At the rVV10 level, Sb substituting for Sn (site 3 of 5) in Sn5Ge9 (Imm2) (1 in 10) shows an electronic density of states near the Fermi level (within about 0.4 eV) of 0.191 states/eV per atom. According to r²SCAN, Co2Fe4SiSn (P-4m2) has an electronic density of states near the Fermi level (within about 0.4 eV) of 0.634 states/eV per atom, a spin polarization near the Fermi level of -37.68 % and a maximum site-projected spin moment of 2.957 Bohr magnetons.